{"compound": "supported cluster of 2 niobium atoms on bare β-Si₃N₄(0001)", "system": "best structure from the search, no reaction with the substrate", "method": "r²SCAN+rVV10", "remark": "this method missed its lab check; an atom lies within the surface; the surface is metastable, as it has a lower form", "formation energy per atom with respect to bulk metal [eV]": 0.15, "average binding energy per atom of the supported cluster, free-atom reference (positive = bound) [eV]": 6.61}